Computed values

transition-state theory on optB88-vdW//r2SCAN+rVV10 gives the reaction C3H7Cl2Si* + H2O → C3H8Cl2Si + OH* at a full inhibitor layer of trichloro(propyl)silane (bound by Si(nPr)Cl3 → SiC3H7Cl2* + Cl*; 2.0 per nm²) on clean copper (111) surface (supercell area 1.48 nm², p_gas = 10 Pa) (remark: r2SCAN+rVV10 missed its lab check on layers' densities and losses; includes a rearrangement of the surface) a log10 of net reaction events per site per second at 150 °C, disregarding competing reactions of -8.3, a log10 of net reaction events per site per second at 250 °C, disregarding competing reactions of -6.5, a log10 of net reaction events per site per second at 350 °C, disregarding competing reactions of -5.3 and a log10 of net reaction events per site per second at 450 °C, disregarding competing reactions of -4.4.